DFT results

Formula, Symmetry, Theory, Result
ZrSe2 (zirconium(IV) selenide), Pnnm, DFT (PBE), atomic volume 26.0 Å³/atom
Hf3BN, P2_1/m, DFT (r2SCAN), total magnetic moment per atom 0.00 μB per atom
LaAu5O8, I-4, DFT (r2SCAN), heat of formation -0.80 eV per atom
Tl2AgTaS4, C2/c, r2SCAN+rVV10, heat of formation -0.72 eV per atom
Rb2LiAuI6, I4/mmm, r2SCAN+rVV10, heat of formation -0.93 eV per atom
Na2LiNi3O6, P-1, r2SCAN+U, total magnetic moment per atom 0.00 μB per atom
Cs2SnAs2, Ibam, DFT (PBE), heat of formation -0.45 eV per atom
CuAl3As2Se2, P-4m2, DFT (r2SCAN), density ρ 4.22 g cm⁻³; energy relative to the most stable decomposition products 10 meV atom⁻¹; crystal binding energy relative to isolated atoms 3.86 eV per atom